monoclinic Hg5SeTe4 [Cm, no. 8], -0.5% biaxial strain in the (001) plane
functional: RPBE
E_strained − E_unstrained: 0.240 meV atom⁻¹
avg. in-plane stress (+ = tension): -0.206 GPa